Computed values

Compound, Symmetry, System, Method, Result
AgIn3Sb2Te2, P-4m2, start: HSE06, G0W0 from HSE06 with spin-orbit coupling, energy margin of the topological classification (G0W0) 0.36 eV; signed inversion gap at the G0W0 level (negative when bands are inverted) 0.36 eV
YAsO, P4/nmm, -, G0W0 from HSE06 with spin-orbit coupling, energy margin of the topological classification (G0W0) 0.84 eV
YAsS, P4/nmm, -, G0W0 from HSE06 with spin-orbit coupling, energy margin of the topological classification (G0W0) 1.40 eV
TaSe, R-3m, start: r²SCAN, "G0W0's levels and their symmetry (from r2SCAN, with HSE06's spin-orbit coupling)", energy margin of the topological classification (G0W0) 0.02 eV
Hf2Bi, I4/mmm, start: HSE06, G0W0 from HSE06 with spin-orbit coupling, energy margin of the topological classification (G0W0) 0.00 eV; signed inversion gap at the G0W0 level (negative when bands are inverted) 0.00 eV
HfAsTe, Immm, start: HSE06, G0W0 from HSE06 with spin-orbit coupling, energy margin of the topological classification (G0W0) 1.79 eV; signed inversion gap at the G0W0 level (negative when bands are inverted) -1.79 eV
MgPt2Ge, Cmcm, start: r²SCAN, "G0W0's levels and their symmetry (from r2SCAN, with HSE06's spin-orbit coupling)", energy margin of the topological classification (G0W0) 0.53 eV
pilsenite (Bi4Te3), R-3m, start: HSE06, G0W0 from HSE06 with spin-orbit coupling, energy margin of the topological classification (G0W0) 0.11 eV
1T-ZrSe2, -, start: r²SCAN, "G0W0's levels and their symmetry (from r2SCAN, with HSE06's spin-orbit coupling)", energy margin of the topological classification (G0W0) 1.84 eV; signed inversion gap at the G0W0 level (negative when bands are inverted) 1.84 eV